{"formula": "Ba2Au4In3Sb", "sg": "C222", "case": "Cd substituting for In (5-fold site), 1 in 9", "xc": "r2SCAN+rVV10", "electronic DOS in a window of about ±0.4 eV centered on the Fermi energy [states/eV per atom]": 0.481}
{"formula": "Pd2B", "sg": "Pnnm, #58", "case": "Pd-site Au (Au(Pd)), 1 out of 16", "xc": "OFR2", "electronic DOS in a window of about ±0.4 eV centered on the Fermi energy [states/eV per atom]": 0.264}
{"formula": "Y3Ir2Pd", "sg": "Cmmm", "case": "Co substituting for Ir, 12.5% Co", "xc": "HISS", "electronic DOS in a window of about ±0.4 eV centered on the Fermi energy [states/eV per atom]": 0.353, "spin polarisation in the vicinity of the Fermi level [%]": 1.55, "net spin magnetisation per cell [μB]": 1.258, "largest local spin magnetic moment μ_spin [μB]": 1.872}
{"formula": "LaPtIn3", "sg": "I4mm", "xc": "DFT-PBEsol", "electronic DOS in a window of about ±0.4 eV centered on the Fermi energy [states/eV per atom]": 0.459}
{"formula": "CaYPd6", "sg": "P-6m2", "case": "neutral Ca-on-Pd antisite (site 2 of 2), 24-atom cell", "xc": "SCAN+rVV10", "electronic DOS in a window of about ±0.4 eV centered on the Fermi energy [states/eV per atom]": 0.373}
{"formula": "Mo3VS4Te4", "sg": "Imm2, #44", "case": "neutral Te on the Mo site (Te(Mo)) (3-fold site), 24-atom supercell", "xc": "DFT-HSE06", "electronic DOS in a window of about ±0.4 eV centered on the Fermi energy [states/eV per atom]": 0.339}
{"formula": "Zr6NO", "sg": "R32, #155", "xc": "vdW-DF3-opt2", "electronic DOS in a window of about ±0.4 eV centered on the Fermi energy [states/eV per atom]": 0.760}
{"formula": "WPtAl", "sg": "I-4m2, #119", "case": "neutral vacant Al site (Va(Al)) (next to 4 Al, 4 Pt and 4 W), 24-atom supercell", "xc": "DFT-HSE06", "electronic DOS in a window of about ±0.4 eV centered on the Fermi energy [states/eV per atom]": 0.394}
{"formula": "Cd4FeOSe4", "sg": "I-4", "xc": "TPSS", "remark": "doubtful: the run may have ended in a false, metastable or unconverged electronic or spin state", "electronic DOS in a window of about ±0.4 eV centered on the Fermi energy [states/eV per atom]": 0.287, "spin polarisation in the vicinity of the Fermi level [%]": -95.72}
{"formula": "HfZr2TaSe8", "sg": "C2/m, #12", "case": "Se-site Sb (Sb(Se)) (site 4 of 4), 1 out of 16", "xc": "r2SCAN+D3(BJ)-ATM", "electronic DOS in a window of about ±0.4 eV centered on the Fermi energy [states/eV per atom]": 0.342}
{"formula": "Ti5Nb3CN7", "sg": "Cm", "case": "Zr substituting for Ti (site 3 of 4), 1 in 10", "xc": "DFT-HSE06", "electronic DOS in a window of about ±0.4 eV centered on the Fermi energy [states/eV per atom]": 0.306}
{"formula": "4Hb-tantalum diselenide", "sg": "P63/mmc, #194", "case": "Ta-site Bi (Bi(Ta)) (site 1 of 2), 1 out of 16", "xc": "DFT (LDA)", "remark": "doubtful: the cells may differ in a second way, such as a distortion that only some of them made, so their differences needn't come from the stated change", "electronic DOS in a window of about ±0.4 eV centered on the Fermi energy [states/eV per atom]": 0.517}
{"formula": "HfTiSi4", "sg": "Pmma", "case": "neutral H interstitial, 48-atom cell", "xc": "DFT-HSE06", "electronic DOS in a window of about ±0.4 eV centered on the Fermi energy [states/eV per atom]": 0.237}
{"formula": "NbMo4Pt2Cu", "sg": "P-4m2, #115", "case": "neutral vacant Nb site (Va(Nb)), 32-atom supercell", "xc": "HSEsol", "electronic DOS in a window of about ±0.4 eV centered on the Fermi energy [states/eV per atom]": 0.666}
{"formula": "Mg14ZrNi", "sg": "P-6m2, #187", "case": "neutral vacant Mg site (Va(Mg)) (next to 12 Mg), 32-atom supercell", "xc": "optPBE-vdW", "electronic DOS in a window of about ±0.4 eV centered on the Fermi energy [states/eV per atom]": 0.549}
{"formula": "barium disilicide", "sg": "R-3m, #166", "xc": "DFT-r2SCAN", "electronic DOS in a window of about ±0.4 eV centered on the Fermi energy [states/eV per atom]": 0.291}
{"formula": "La8P3Se5", "sg": "R-3m, #166", "case": "neutral vacant Se site (Va(Se)) (site 2 of 3), 32-atom supercell", "xc": "DFT (LDA)", "electronic DOS in a window of about ±0.4 eV centered on the Fermi energy [states/eV per atom]": 0.452}
{"formula": "MgSc2B6", "sg": "P6/mmm, #191", "xc": "DFT-HSE06", "electronic DOS in a window of about ±0.4 eV centered on the Fermi energy [states/eV per atom]": 0.146, "Hill shear modulus [GPa]": 191.4, "VRH Young's modulus [GPa]": 427.4, "elastic constant C11 [GPa]": 517.7, "elastic constant C12 [GPa]": 55.77, "elastic constant C13 [GPa]": 34.42}
{"formula": "TiNi2Al", "sg": "P63/mmc", "case": "neutral Ti vacancy, 32-atom cell", "xc": "DFT-r2SCAN", "electronic DOS in a window of about ±0.4 eV centered on the Fermi energy [states/eV per atom]": 0.687}
{"formula": "A15 Mo3Al", "sg": "Pm-3n, #223", "case": "Mo-site Co (Co(Mo)), x_Co = 4.17%", "xc": "DFT-PBEsol", "electronic DOS in a window of about ±0.4 eV centered on the Fermi energy [states/eV per atom]": 0.536}
{"formula": "Ca6IrAg5", "sg": "Cmmm, #65", "xc": "DFT-PBEsol", "electronic DOS in a window of about ±0.4 eV centered on the Fermi energy [states/eV per atom]": 0.560}
{"formula": "Y2PTe", "sg": "R3m", "xc": "DFT-r2SCAN", "electronic DOS in a window of about ±0.4 eV centered on the Fermi energy [states/eV per atom]": 0.424}
{"formula": "Ru4Al3B2", "sg": "P4/mmm, #123", "xc": "DFT-r2SCAN", "electronic DOS in a window of about ±0.4 eV centered on the Fermi energy [states/eV per atom]": 0.255}
{"formula": "PdAu2Al6", "sg": "C2/m, #12", "xc": "rSCAN", "electronic DOS in a window of about ±0.4 eV centered on the Fermi energy [states/eV per atom]": 0.315}
{"formula": "Nb5Te4", "sg": "I4/m, #87", "case": "Nb-site Rh (Rh(Nb)) (12-fold site), 1 out of 15", "xc": "DFT-PBEsol", "electronic DOS in a window of about ±0.4 eV centered on the Fermi energy [states/eV per atom]": 0.534}
{"formula": "Hf2Nb2Ti3C7", "sg": "R-3m, #166", "case": "Hf-site Zr (Zr(Hf)), x_Zr = 25%", "xc": "DFT-PBEsol", "electronic DOS in a window of about ±0.4 eV centered on the Fermi energy [states/eV per atom]": 0.227}
{"formula": "Ta3NbW4", "sg": "Pmmm", "case": "Sc substituting for Ta (site 1 of 2), 16.7% Sc", "xc": "DFT (LDA)", "electronic DOS in a window of about ±0.4 eV centered on the Fermi energy [states/eV per atom]": 0.829}
{"formula": "FeCo2InN", "sg": "P2/m, #10", "case": "Co-site Cr (Cr(Co)), 1 out of 12", "xc": "DFT-PBEsol", "electronic DOS in a window of about ±0.4 eV centered on the Fermi energy [states/eV per atom]": 0.997, "spin polarisation in the vicinity of the Fermi level [%]": -25.32, "net spin magnetisation per cell [μB]": 15.66, "largest local spin magnetic moment μ_spin [μB]": 1.557}
{"formula": "ordered HfTa0.5Nb0.5C2", "sg": "R-3m, #166", "case": "neutral vacant Hf site (Va(Hf)), 32-atom supercell", "xc": "SOGGA11", "electronic DOS in a window of about ±0.4 eV centered on the Fermi energy [states/eV per atom]": 0.228}
{"formula": "aluminum", "sg": "P31m, #157", "case": "substitutional Hg (Hg(Al)) (site 1 of 4), 1 out of 54", "xc": "DFT-HSE06", "electronic DOS in a window of about ±0.4 eV centered on the Fermi energy [states/eV per atom]": 0.398}
{"formula": "Cu2GaFeS4", "sg": "C2", "xc": "DFT-r2SCAN", "electronic DOS in a window of about ±0.4 eV centered on the Fermi energy [states/eV per atom]": 0.307, "spin polarisation in the vicinity of the Fermi level [%]": -25.63, "largest local spin magnetic moment μ_spin [μB]": 3.613}
{"formula": "Mg2Al3B10", "sg": "P6/mmm", "case": "P substituting for B (site 2 of 3), 2.5% P", "xc": "HISS", "electronic DOS in a window of about ±0.4 eV centered on the Fermi energy [states/eV per atom]": 0.079}